{"compound": "GeScTe", "system": "(100) thin film, roughly 10 angstroms thick, using the ordered phase's crystallographic axes, outermost tellurium atoms replaced by sulfur", "method": "DFT-r2SCAN", "remark": "doubtful: this method may have relaxed the cell to another structure than the given one", "electronic DOS in a window of about ±0.2 eV centered on the Fermi energy [states/eV per atom]": 0.382}
{"compound": "Ga2MgN4Si", "space_group": "I-42m", "method": "DFT-PBEsol", "E_form [eV per atom]": -0.90}